DFT results

With PBEsol, we obtain for MgHgCdS3 (space group P3m1) (remark: without LO-TO splitting) a top zone-centre optical mode of 375 1/cm.
Calculations on ZrSiC$_{2}$ (space group P6$_{3}$mc) with PET-OMat-S (machine-learned potential) (remark: without LO-TO splitting) yield a top zone-centre optical mode of 775 1/cm.
Calculations on Ba2GaSe (space group Cmcm) with PET-MAD-S 1.6 (machine-learned potential) (remark: without LO-TO splitting) yield a top zone-centre optical mode of 145 1/cm.
With PBEsol, we obtain for Bi6GeTe3Se2 (space group C2/m) (remark: without LO-TO splitting) a top zone-centre optical mode of 141 1/cm.